Computed values

With DFT-r2SCAN, we obtain for ZrNbFe4 (space group F-43m) a net magnetic moment μ of 1.3 μB/atom.
Calculations on NiCoMoS4 (space group C2) with r²SCAN+rVV10 yield a net magnetic moment μ of 0.1 μB/atom.
Calculations on ordered Mg0.5Zn0.5S (space group P4_12_12) with r²SCANh yield a net magnetic moment μ of 0.0 μB/atom.
Calculations on Rh2WO6 (space group P-31m) with r²SCANh yield a net magnetic moment μ of 0.0 μB/atom.
Calculations on TiW2Ni (space group Pmmm) with DFT-r2SCAN yield a net magnetic moment μ of 0.0 μB/atom.
With r²SCAN+U, we obtain for Sr2ZnCoO4 (space group Pmc2_1) a net magnetic moment μ of 0.0 μB/atom.
Calculations on Y2Zn2Se5 (space group C222_1) with r²SCAN+rVV10 yield a net magnetic moment μ of 0.0 μB/atom.
With DFT-r2SCAN, we obtain for Mg3FeInN4 (space group Cc) a net magnetic moment μ of 0.0 μB/atom.
Calculations on Fe2CuAuP2 (space group Cm) with r²SCAN+rVV10 (remark: the magnetic order is undecided) yield a net magnetic moment μ of 0.2 μB/atom.
Calculations on CaRhGa2 (space group Cmcm) with DFT-r2SCAN yield a net magnetic moment μ of 0.0 μB/atom.
Calculations on Al3BO6 (space group P-1) with DFT-r2SCAN yield a net magnetic moment μ of 0.0 μB/atom.
Calculations on In2GeSe2 (space group R3m) with r²SCAN+rVV10 yield a net magnetic moment μ of 0.0 μB/atom.